Calculated properties

CuGaO2 (Cmmm, orthorhombic); r²SCAN+D4 (remark: doubtful); density of states within about 0.2 eV of the Fermi energy: 0.229 states/eV per atom
Pd3TeO6 (R3, rhombohedral); PBEsol (remark: doubtful); density of states within about 0.2 eV of the Fermi energy: 0.407 states/eV per atom
TiNiGeSi (Pmn21, orthorhombic), applied [001]–[100] shear of +2.25%; PBE; density of states within about 0.2 eV of the Fermi energy: 0.338 states/eV per atom; elastic strain energy: 0.617 meV atom⁻¹; shear stress: 0.641 GPa
B2 ScRu, +1.5% isotropic strain within the (001) plane; r2SCAN; density of states within about 0.2 eV of the Fermi energy: 0.846 states/eV per atom; ⟨v_F⟩: 5.503 10⁵ m/s; elastic strain energy: 5.901 meV atom⁻¹; average in-plane normal stress (+ tensile, − compressive): 4.173 GPa